DFT results

low-density amorphous structure of InGaZnO4 at 4.75 grams per cubic centimetre, metal with a share of the trapped electrons at interstitial H (charge -1; with two electrons trapped on metals) by DFT-r2SCAN (remark: such values missed their lab check, which had only other elements; a learned potential made the glass; some sites may ionize in a larger cell; some sites include a lasting rearrangement of the glass; most sites are probably less stable than at charge +1) -> absolute value of C_Q(¹¹⁵In), averaged over 32 In-occupied sites 316 MHz, unsigned quadrupolar coupling C_Q of the ¹¹⁵In nucleus, lowest value among 32 sites where the species is In 145 MHz, ¹¹⁵In quadrupole coupling e²qQ/h (C_Q), largest magnitude among 32 sites occupied by In 485 MHz, 1σ spread in the magnitude of C_Q(¹¹⁵In) across 32 In sites 85 MHz, ¹¹⁵In C_Q magnitude (mean of the 6 sites with 2 O neighbors) 373 MHz, ¹¹⁵In C_Q magnitude (mean of the 17 sites with 3 O neighbors) 323 MHz